First-principles data

When Sn2Ge2TeSSe2 [Pm] (3 + 3 superlattice) is calculated with rev-vdW-DF2, the mean distance from S to its 3 nearest neighbours is 2.625 Å and the mean distance from Te to its 3 nearest neighbours is 2.843 Å.
When monoclinic HfSn3S8 [Cm, no. 8] is calculated with PBE+D3(BJ), the mean distance from S to its 3 nearest neighbours is 2.574 Å.